DFT results

Calculations on Hf2ZrNbN4 (P4/mmm) with PBEsol+DMFT yield a largest long-lived d-shell local moment in the paramagnetic state of 0.163 μB and a maximum instantaneous local moment of a d shell of 1.617 μB.
Calculations on Mg2Ti3AlS8 (R-3m) with PBEsol+DMFT yield a largest long-lived d-shell local moment in the paramagnetic state of 0.659 μB and a maximum instantaneous local moment of a d shell of 1.534 μB.
Calculations on the Mn2CoZn (110) surface (F-43m) (8.0 Å film) with PBEsol+DMFT yield a largest long-lived d-shell local moment in the paramagnetic state of 3.634 μB and a maximum instantaneous local moment of a d shell of 3.761 μB.
With PBEsol+DMFT, we obtain for arsenic replacing palladium (As_Pd) in A15 V3Pd (Pm-3n) (25% As) a largest long-lived d-shell local moment in the paramagnetic state of 0.248 μB and a maximum instantaneous local moment of a d shell of 1.927 μB.
With PBEsol+DMFT, we obtain for a neutral germanium antisite on the aluminum site (GeAl) in Co2AlGe (Fm-3m) (32-atom cell) a largest long-lived d-shell local moment in the paramagnetic state of 0.340 μB and a maximum instantaneous local moment of a d shell of 1.349 μB.
Calculations on the Mn5Ni (10-10) surface (P-62m) (11.1 Å film) with PBEsol+DMFT yield a largest long-lived d-shell local moment in the paramagnetic state of 3.642 μB and a maximum instantaneous local moment of a d shell of 3.773 μB.
With PBEsol+DMFT, we obtain for Rh substituting for Si in chalcopyrite CdSiAs2 (I-42d) (1 in 8) a largest long-lived d-shell local moment in the paramagnetic state of 0.134 μB and a maximum instantaneous local moment of a d shell of 1.167 μB.
With PBEsol+DMFT, we obtain for Ti2Ni2GaBi (I-42d) a largest long-lived d-shell local moment in the paramagnetic state of 0.034 μB and a maximum instantaneous local moment of a d shell of 1.633 μB.
With PBEsol+DMFT, we obtain for Mn3Co2Pt3Ni4 (P4mm) a largest long-lived d-shell local moment in the paramagnetic state of 3.778 μB and a maximum instantaneous local moment of a d shell of 3.910 μB.
Calculations on a neutral oxygen vacancy (VO) (site 1 of 3) in KCrC4H4O10 (C2/m) (40-atom cell) with PBEsol+DMFT yield a largest long-lived d-shell local moment in the paramagnetic state of 2.957 μB and a maximum instantaneous local moment of a d shell of 3.094 μB.
With PBEsol+DMFT, we obtain for Hf3Ti3AlIn (Pmm2) a largest long-lived d-shell local moment in the paramagnetic state of 0.239 μB, a maximum instantaneous local moment of a d shell of 1.670 μB and a quasiparticle mass enhancement of 1.172.
Calculations on manganese replacing antimony (MnSb) (site 3 of 3) in hexagonal Sb2Te (1 in 24) with PBEsol+DMFT yield a largest long-lived d-shell local moment in the paramagnetic state of 3.959 μB and a maximum instantaneous local moment of a d shell of 4.039 μB.
Calculations on CrSeI (P21/m) with PBEsol+DMFT yield a largest long-lived d-shell local moment in the paramagnetic state of 3.295 μB and a maximum instantaneous local moment of a d shell of 3.494 μB.
With PBEsol+DMFT, we obtain for a neutral silicon antisite on the vanadium site (Si_V) (site 1 of 5) in V12NiSi3 (Pmmm) (32-atom cell) a largest long-lived d-shell local moment in the paramagnetic state of 0.274 μB and a maximum instantaneous local moment of a d shell of 1.898 μB.
With PBEsol+DMFT, we obtain for the Mg4Co (001) surface (C2/c) (3.9 Å film) a largest long-lived d-shell local moment in the paramagnetic state of 0.570 μB, a maximum instantaneous local moment of a d shell of 1.335 μB and a quasiparticle mass enhancement of 1.743.
Calculations on neutral oxygen in an interstitial position (O_i) in Sc12TiIn3 (P4/mmm) (32-atom cell) with PBEsol+DMFT yield a largest long-lived d-shell local moment in the paramagnetic state of 0.513 μB and a maximum instantaneous local moment of a d shell of 1.771 μB.
With PBEsol+DMFT, we obtain for a neutral iron vacancy (VFe) in Fe3Ge (Pm-3n) (32-atom cell) a largest long-lived d-shell local moment in the paramagnetic state of 1.986 μB and a maximum instantaneous local moment of a d shell of 2.449 μB.
With PBEsol+DMFT, we obtain for IrNi6Cu (P4/mmm) a largest long-lived d-shell local moment in the paramagnetic state of 0.315 μB and a maximum instantaneous local moment of a d shell of 1.054 μB.
With PBEsol+DMFT, we obtain for Ta3Co6AsP5 (P31m) (middle pair) a largest long-lived d-shell local moment in the paramagnetic state of 0.101 μB and a maximum instantaneous local moment of a d shell of 1.359 μB.
Calculations on TiVN (P4/nmm) with PBEsol+DMFT yield a largest long-lived d-shell local moment in the paramagnetic state of 0.150 μB, a maximum instantaneous local moment of a d shell of 1.853 μB and a quasiparticle mass enhancement of 1.252.
With PBEsol+DMFT, we obtain for the (101) surface of SrNi2Si2 (I4/mmm) (3.7 Å film) a largest long-lived d-shell local moment in the paramagnetic state of 0.041 μB, a maximum instantaneous local moment of a d shell of 0.957 μB and a quasiparticle mass enhancement of 1.085.
With PBEsol+DMFT, we obtain for gold replacing iron (AuFe) in FeCo2Ga (Fm-3m) (1 in 8) a largest long-lived d-shell local moment in the paramagnetic state of 2.605 μB and a maximum instantaneous local moment of a d shell of 2.805 μB.
With PBEsol+DMFT, we obtain for RhCo4Ga5 (P4/mmm) a largest long-lived d-shell local moment in the paramagnetic state of 0.231 μB, a maximum instantaneous local moment of a d shell of 1.381 μB and a quasiparticle mass enhancement of 1.513.
With PBEsol+DMFT, we obtain for chromium replacing magnesium (CrMg) in zincblende magnesium selenide (3.7% Cr) a largest long-lived d-shell local moment in the paramagnetic state of 3.917 μB and a maximum instantaneous local moment of a d shell of 3.972 μB.
With PBEsol+DMFT, we obtain for manganese replacing calcium (MnCa) in calcium tungstate (I41/a) (25% Mn) a largest long-lived d-shell local moment in the paramagnetic state of 4.886 μB and a maximum instantaneous local moment of a d shell of 4.898 μB.
Calculations on fluorine replacing carbon (FC) (site 2 of 2) in Ti4C3S (P63/mmc) (16.7% F) with PBEsol+DMFT yield a largest long-lived d-shell local moment in the paramagnetic state of 0.469 μB and a maximum instantaneous local moment of a d shell of 1.665 μB.
With PBEsol+DMFT, we obtain for Nb2Ir2In (P4/mbm) a largest long-lived d-shell local moment in the paramagnetic state of 0.106 μB, a maximum instantaneous local moment of a d shell of 1.721 μB and a quasiparticle mass enhancement of 1.071.
Calculations on Fe2RhPd (P4/mmm) with PBEsol+DMFT yield a largest long-lived d-shell local moment in the paramagnetic state of 2.521 μB and a maximum instantaneous local moment of a d shell of 2.779 μB.
With PBEsol+DMFT, we obtain for titanium replacing zirconium (TiZr) (13-fold site) in Zr6FeSb2 (P-62m) (8.33% Ti) a largest long-lived d-shell local moment in the paramagnetic state of 0.390 μB and a maximum instantaneous local moment of a d shell of 1.815 μB.
Calculations on a thin (110)-oriented layer of barium vanadium sulfide (about 11 Å thick, with Te for the outermost S) with PBEsol+DMFT yield a largest long-lived d-shell local moment in the paramagnetic state of 0.791 μB, a maximum instantaneous local moment of a d shell of 1.898 μB and a quasiparticle mass enhancement of 1.704.
Calculations on a neutral Cr vacancy in Ta2CrFe3 (R-3m) (24-atom cell) with PBEsol+DMFT yield a largest long-lived d-shell local moment in the paramagnetic state of 0.930 μB and a maximum instantaneous local moment of a d shell of 2.093 μB.
Calculations on Pd substituting for Ti in geikielite (MgTiO3) (R-3) (1 in 8) with PBEsol+DMFT yield a largest long-lived d-shell local moment in the paramagnetic state of 0.000 μB and a maximum instantaneous local moment of a d shell of 1.098 μB.